First-principles data

Compound & Symmetry & Case & Theory & E_vac − E_CBM [eV] \\
\hline
monoclinic Li5TaO5 (010) & C2/m & outermost layer Li5TaO5, subsurface Li5TaO5, from the bulk band edges & DFT-HSE06 & 1.1 \\
Ti2FeNiSb2 & R3m & (0001) surface, ending in Sb over Ni, from the bulk band edges & DFT-HSE06 & 3.9 \\